First-principles data

Task: estimate the PBE result for ordered ZnS0.4Se0.2Te0.4 (space group #119) (remark: without LO-TO splitting).
Answer: highest phonon wavenumber at q = 0 (without LO–TO splitting) 284 cm⁻¹